Computed values

Task: estimate the r2SCAN+rVV10 result for a lone Cl2 molecule on free-standing 2D h-BN with an 16-atom vacancy of four rings in a pyrene arrangement, the pore rim of 10 atoms each carrying one H (the relaxed defect's two sides differ, and one is called the upper, in its physisorption well on the way in from above) (remark: the molecule can also react with the sheet).
Answer: height of its centre of mass above the sheet's mid-plane 0.00 Å, lateral center-of-mass offset from the defect center 0.77 Å, acute inclination of the molecular axis to the sheet normal 2 deg, net Bader charge on the molecule 0.00 e, shortest interatomic distance between the molecule's chlorine and the sheet's hydrogen 2.99 Å and Cl–Cl separation within the guest molecule 1.982 Å